{"formula": "hexagonal GaN", "case": "complex formed by a Ga-site vacancy and a S atom occupying a N lattice site, charge -1, spin 1/2, about C1 symmetry, nucleus: N with 3 Ga at 1.93 to 1.94 Å, with the most spin", "xc": "DFT-HSE06", "principal component of A(¹⁴N) with the smallest absolute value [MHz]": -0.81, "intermediate-magnitude principal value of the ¹⁴N hyperfine tensor [MHz]": -0.89, "principal ¹⁴N hyperfine coupling constant of largest magnitude [MHz]": 117, "core-polarization contribution to the ¹⁴N isotropic hyperfine coupling constant [MHz]": -39.9}
{"formula": "wurtzite AlN", "sg": "P63mc", "case": "complex formed by a Zn atom occupying an Al lattice site and an O atom occupying a N lattice site, charge +1, spin 1/2, about Cs symmetry, nucleus: N with 4 Al at 1.88 to 1.90 Å, 2.96 Å from the atom with the most spin", "xc": "DFT-HSE06", "principal component of A(¹⁴N) with the smallest absolute value [MHz]": -0.53, "intermediate-magnitude principal value of the ¹⁴N hyperfine tensor [MHz]": -0.56, "principal ¹⁴N hyperfine coupling constant of largest magnitude [MHz]": 7.45, "core-polarization contribution to the ¹⁴N isotropic hyperfine coupling constant [MHz]": -2.57}